- KMoCl6 in C2: r²SCAN+U+rVV10 density 2.58 g/cm³, energy above competing phases 25 meV/atom
- LiBiO2 in Ibam: r²SCAN density 7.01 g/cm³, energy above competing phases 12 meV/atom, cohesive energy 3.98 eV/atom